First-principles data

product complex for the gas-phase ligand-exchange reaction RuCl2(CO)3 + Zn(C2H5)2 → Ru(C2H5)Cl(CO)3 + Zn(C2H5)Cl, singlet spin state
functional: ωB97X-D3(BJ)
distance between the Zn and Cl atoms that become bonded in the reaction: 2.31 Å
Mayer bond order (MBO) of the Zn–Cl bond created during the reaction: 0.54

SiH2I2* → SiHI2* + H* step on a NiSi(111) slab with Ni/Si termination and 0.6 iPr-dad per nm² already adsorbed, 1.54 nm² cell, iPr-dad: 1,4-diisopropyl-1,4-diazabutadiene
functional: harmonic transition-state theory on RPBE//rev-vdW-DF2
remark: an adsorbed state may be short-lived; a lower path, on which other bonds change too, may exist; further bonds break past the saddle
log10(k_f/s⁻¹) at 200 °C: 0.5
log10(k_f/s⁻¹) at 300 °C: 2.7
log10(k_f/s⁻¹) at 400 °C: 4.2

a-Na2Si2O5, one Ar atom, guest in the most stable position of one cell, its centre 2.35 Å from the nearest atom of the empty glass, nearest guest–host pair Ar–Na at 2.73 Å
functional: r²SCAN on r²SCAN+rVV10 geometries
remark: not checked against measurements; a learned potential made the glass
insertion energy (from the gas phase, negative when bound): 0.51 eV

Si4O5N2/Si(001) interface, O atom (bonded to 2 Si at 1.62 to 1.63 Å with an angle of 151°; 2.3 Å from the defect's centre; 0.3 Å into the amorphous Si4O5N2 from the interface) at interstitial H (charge +1; 1.3 Å into the Si from the interface) in a stack
functional: PBEsol ΔSCF on HSE06 geometries
remark: atoms' shifts narrowly missed their lab check; one small model of the interface
O 1s CLS vs. the same atom with the defect absent: 0.61 eV
initial-state part of the defect-induced O 1s BE shift (same atom, with vs. without the defect): 0.69 eV
ΔE_B^final(O 1s), screening term only, vs. the same atom without the defect: -0.08 eV

perovskite-phase SrZrO3 with 1 aluminum and 1 niobium co-substituted for zirconium in every 8 formula units, zero-stress geometry in P-1, lowest-energy atomic arrangement found, axes chosen so that a_pc ≤ b_pc ≤ c_pc
functional: PBEsol
remark: not checked against measurements
cell parameter a: 4.037 Å
cell length b: 4.039 Å
unit-cell dimension c: 4.047 Å
V_f.u.: 65.99 Å³
average bond angle at anions shared by neighboring octahedra: 160.3 °
largest absolute difference between a cell angle and 90°: 0.1 °

amorphous In-Ga-Zn oxide (In:Ga:Zn = 3:1:2), O atom (of a hydroxyl; neighbours Zn at 1.99 Å (which has 4 O), In at 2.16 Å (6 O), Ga at 2.30 Å (5 O); H at 0.973 Å; 0.97 Å from the defect) at interstitial H (charge +1; as a hydroxyl; nearest metals Zn at 2.5 Å, In at 2.7 Å, Ga at 2.8 Å, Ga at 3.0 Å and In at 3.1 Å), 1 eV broadening, energy scale calibrated to ZnO's measured peak
functional: LAK with a full core hole on r²SCAN geometries
remark: such values missed their lab check; a learned potential made the glass; the structure isn't a minimum in HSE06
O K-edge absorption onset at a cross section of 0.25 Mb: 533.88 eV
normalized first moment of the O K-edge XAS spectrum over 528–548 eV: 539.15 eV
E_peak of the O K-edge absorption (single peak): 536.5 eV

cubic Ir (Fm-3m, #225), randomly distributed substitutional Ta on Ir sites, c = 12.0/100 per lattice site, no phonons, direction-averaged
functional: LDA + Kubo-Greenwood on PBEsol geometries
remark: spin-orbit coupling, which is left out, would probably raise it
residual (zero-temperature) resistivity: 37.0 μΩ-cm
residual resistivity per unit defect concentration: 3.1 μΩ cm per % of sites

cubic Nb (Im-3m, #229), interstitial H paired with interstitial N, supercell of 108 sites, pair distance 3.74 Å, 1 shared host neighbour, H with 4 and N with 6 neighbouring Nb
functional: r2SCAN
remark: not checked against measurements; the interaction reaches far, so further shells and periodic images may matter
E_bind (> 0 attractive, < 0 repulsive): 0.040 eV